DFT-r2SCAN gives an O atom (bonded to 1 In and 3 Zn at 1.91 to 2.06 Å) in non-crystalline In–Ga–Zn oxide with [In]:[Ga]:[Zn] = 5:1:6 (pristine structure from quench run 5) (remark: such values missed their lab check; a learned potential made the glass) a ¹⁷O quadrupolar coupling constant C_Q of -2.14 MHz and a η_Q of 0.88.

DFT-r2SCAN predicts that an O atom (neighbours Ga at 1.94 Å (which has 4 O), Zn at 2.00 Å (4 O), Zn at 2.05 Å (3 O), Zn at 2.10 Å (3 O); 2.64 Å from the defect) at interstitial H (charge -1; as H on metal; nearest metals Zn at 1.6 Å, Zn at 1.7 Å, Zn at 2.9 Å, Zn at 3.1 Å and Zn at 3.2 Å) in non-crystalline In–Ga–Zn oxide with [In]:[Ga]:[Zn] = 1:3:6 (remark: such values missed their lab check; a learned potential made the glass; usually not the lowest form at this charge; includes a lasting rearrangement of the glass; the sign means little, as η is near 1) has a ¹⁷O quadrupolar coupling constant C_Q of -2.37 MHz and a η_Q of 0.91.

HSE06 on r2SCAN geometries gives an O atom (bonded to 1 In and 2 Ga; 3.17 Å from the defect) at an O vacancy (charge +2; the missing O was bonded to 1 In and 2 Ga; nearest metals Ga at 1.9 Å, Ga at 2.3 Å, In at 2.5 Å, In at 3.0 Å and Ga at 3.2 Å) in non-crystalline In–Ga–Zn oxide with [In]:[Ga]:[Zn] = 2:3:1 (remark: such values missed their lab check; a learned potential made the glass) a ¹⁷O quadrupolar coupling constant C_Q of 4.93 MHz.

HSE06 on r2SCAN geometries predicts that an O atom (bonded to 2 In and 1 Ga at 1.94 to 2.15 Å) in amorphous In-Ga-O with In:Ga = 2:1 (pristine structure from quench run 7) (remark: such values missed their lab check; a learned potential made the glass) has a ¹⁷O quadrupolar coupling constant C_Q of -2.92 MHz.

LAK on r2SCAN geometries predicts that an O atom (bonded to 3 In and 1 Ga; 2.62 Å from the defect) at an O vacancy (charge 0; the missing O was bonded to 1 In, 2 Ga and 1 Zn; nearest metals Ga at 1.6 Å, Ga at 1.6 Å, In at 2.2 Å, Zn at 2.4 Å and In at 3.7 Å) in non-crystalline In–Ga–Zn oxide with [In]:[Ga]:[Zn] = 2:1:1 (remark: such values missed their lab check; a learned potential made the glass; the sign means little, as η is near 1) has a ¹⁷O quadrupolar coupling constant C_Q of -2.16 MHz.

HSE06 on r2SCAN geometries gives an O atom (bonded to 3 In; 2.58 Å from the defect) at an O vacancy holding one H (charge +1; as H on metal; the missing O was bonded to 4 In; nearest metals In at 2.3 Å, In at 2.4 Å, In at 2.5 Å, In at 2.5 Å and In at 3.0 Å) in non-crystalline In2O3 (remark: such values missed their lab check; a learned potential made the glass) a ¹⁷O quadrupolar coupling constant C_Q of 4.95 MHz.

DFT-r2SCAN predicts that an O atom (bonded to 3 In and 1 Zn; 2.90 Å from the defect) at an O vacancy holding two H (charge +2; as one H on metal and a hydroxyl; the missing O was bonded to 3 In; nearest metals In at 2.1 Å, In at 2.1 Å, In at 2.2 Å, In at 3.0 Å and In at 3.5 Å) in amorphous In-Ga-Zn oxide (In:Ga:Zn = 4:1:1) (remark: such values missed their lab check; a learned potential made the glass; the structure isn't a minimum in HSE06) has a ¹⁷O quadrupolar coupling constant C_Q of -3.41 MHz and a η_Q of 0.43.

HSE06 on r2SCAN geometries gives an O atom (bonded to 1 In and 2 Zn at 1.92 to 2.04 Å) in amorphous In-Zn-O with In:Zn = 1:1 (pristine structure from quench run 7) (remark: such values missed their lab check; a learned potential made the glass) a ¹⁷O quadrupolar coupling constant C_Q of 6.52 MHz.